gadolinium-doped wurtzite GaN (16.7% of cation sites) ((0001) film, +1% epitaxial strain, one Ga40Gd8N48 SQS supercell, single-domain state) was studied in r²SCAN+rVV10 (remark: not checked against measurements), where its stiffness tensor element c11 equals 273 GPa, its stiffness tensor element c12 equals 122 GPa, its stiffness tensor element c13 equals 108 GPa, its stiffness tensor element c33 equals 275 GPa and its stiffness tensor element c44 equals 77 GPa.
wurtzite-structure GaN containing 8.33 at.% beryllium and 8.33 at.% germanium relative to total cations (unstressed single-domain crystal, disorder represented by a single Ga40Be4Ge4N48 quasirandom cell) was studied in r²SCAN+rVV10 (remark: not checked against measurements), where its stiffness tensor element c11 equals 368 GPa, its stiffness tensor element c12 equals 133 GPa, its stiffness tensor element c13 equals 95 GPa, its stiffness tensor element c33 equals 399 GPa and its stiffness tensor element c44 equals 99 GPa.